First-principles data

r2SCAN run on Ag2Au7Ge2 in Immm finished: intraband plasma frequency = 5.59 eV, r.m.s. Fermi speed = 8.60 ×10⁵ m/s, ρλ = 14.3 ×10⁻¹⁶ Ω m², min. plasma freq. = 5.56 eV, highest plasma frequency ω_p in any direction = 5.65 eV, ρλ along the most favorable axis = 14.1 ×10⁻¹⁶ Ω m²
r2SCAN run on InNi2Pr in Pmma finished: intraband plasma frequency = 3.62 eV, r.m.s. Fermi speed = 4.20 ×10⁵ m/s, ρλ = 17.0 ×10⁻¹⁶ Ω m², min. plasma freq. = 3.15 eV, highest plasma frequency ω_p in any direction = 3.93 eV, ρλ along the most favorable axis = 14.6 ×10⁻¹⁶ Ω m²
r2SCAN+rVV10 run on CrSnSe4 in C2/m finished: intraband plasma frequency = 2.00 eV, r.m.s. Fermi speed = 2.60 ×10⁵ m/s, ρλ = 33.5 ×10⁻¹⁶ Ω m², min. plasma freq. = 1.21 eV, highest plasma frequency ω_p in any direction = 2.78 eV, ρλ along the most favorable axis = 17.3 ×10⁻¹⁶ Ω m²
r2SCAN run on TiZr3 in Cmcm finished: intraband plasma frequency = 3.09 eV, r.m.s. Fermi speed = 3.28 ×10⁵ m/s, ρλ = 17.7 ×10⁻¹⁶ Ω m², min. plasma freq. = 2.67 eV, highest plasma frequency ω_p in any direction = 3.40 eV, ρλ along the most favorable axis = 13.8 ×10⁻¹⁶ Ω m²
r2SCAN run on Al5Ca2Cu5 in Pmmm finished: intraband plasma frequency = 5.04 eV, r.m.s. Fermi speed = 6.57 ×10⁵ m/s, ρλ = 13.9 ×10⁻¹⁶ Ω m², min. plasma freq. = 4.66 eV, highest plasma frequency ω_p in any direction = 5.64 eV, ρλ along the most favorable axis = 11.5 ×10⁻¹⁶ Ω m²
r2SCAN run on Au5Sb3 in P4/mmm finished: intraband plasma frequency = 6.65 eV, r.m.s. Fermi speed = 10.6 ×10⁵ m/s, ρλ = 12.3 ×10⁻¹⁶ Ω m², min. plasma freq. = 6.61 eV, highest plasma frequency ω_p in any direction = 6.66 eV, ρλ along the most favorable axis = 11.9 ×10⁻¹⁶ Ω m²
r2SCAN run on Sc2CoSn2 in C2/m finished: intraband plasma frequency = 1.89 eV, r.m.s. Fermi speed = 2.55 ×10⁵ m/s, ρλ = 38.9 ×10⁻¹⁶ Ω m², min. plasma freq. = 1.36 eV, highest plasma frequency ω_p in any direction = 2.52 eV, ρλ along the most favorable axis = 23.2 ×10⁻¹⁶ Ω m²
r2SCAN run on BiNb2O6 in C2/m finished: intraband plasma frequency = 1.72 eV, r.m.s. Fermi speed = 3.54 ×10⁵ m/s, ρλ = 60.0 ×10⁻¹⁶ Ω m², min. plasma freq. = 0.18 eV, highest plasma frequency ω_p in any direction = 2.82 eV, ρλ along the most favorable axis = 22.4 ×10⁻¹⁶ Ω m²